DFT results

Mg on Ga's site with added H near the interface of amorphous SiO2 on amorphous InGaZnO4 (2.7 Å into the amorphous InGaZnO4 from interface 1) was studied in r2SCAN meta-GGA (remark: one site in one model; one charge is only metastable; the glass itself may hold the carrier; the same calculation in HSE06 missed its lab check), where its E(+1/0) − EV, with EV of amorphous InGaZnO4 equals -0.27 eV.